DFT results

Within r2SCAN meta-GGA, O24TiZr11 (space group P1, no. 1) is found to have a formation energy per atom of -3.7 eV per atom.
Ba2O5Tl2 (space group Pnma, no. 62) was studied in r2SCAN meta-GGA, where its formation energy per atom equals -1.8 eV per atom.